Calculated properties

When the (100) surface of MgLa2Y (space group C2/m) (13.1 Å film) is calculated with HSE06, the DOS near EF (about ±0.2 eV) is 0.969 states/eV per atom. When AsC2InV4(11-20) surface (space group P-6m2) (film thickness 7.6 Å) is calculated with HISS, the DOS near EF (about ±0.2 eV) is 0.358 states/eV per atom. We ran r²SCAN+SOC on the (11-20) surface of Bi2AsS (space group R-3m) (8.0 Å film) and found that its DOS near EF (about ±0.2 eV) is 0.413 states/eV per atom. When Ag2F6GaPd(110) surface (space group P-1) (film thickness 6.5 Å) is calculated with HSE12s, the DOS near EF (about ±0.2 eV) is 0.289 states/eV per atom.